At the GGA-PBEsol level, V₈Pd (space group I4/mmm) shows a volume of 13 Å³ per atom. At the HSE06 hybrid DFT level, Mg₃WO₆ (space group P2₁/c) shows a volume of 10 Å³ per atom. At the GGA-PBEsol level, KMnCl₃ (space group P4/mbm) (remark: not the ground state) shows a volume of 24 Å³ per atom. According to PET-OMAD-S (machine-learned potential), LiRh₄ZnGa₂ (space group P4/mmm) has a volume of 13 Å³ per atom. At the GGA-PBEsol level, La4Co2Zn2Cd (space group P2/m) shows a volume of 23 Å³ per atom. According to r2SCAN meta-GGA, KNaZnSe₂ (space group C2/c) has a volume of 28 Å³ per atom. According to r²SCAN+D3(BJ), Sb₂SSeTe (space group C2/m) has a volume of 28 Å³ per atom. According to rev-vdW-DF2, NbPtS₂Se₂ (space group Cm) (remark: doubtful: it relaxed to a cell whose proportions differ from the given one's by over 8%) has a volume of 20 Å³ per atom.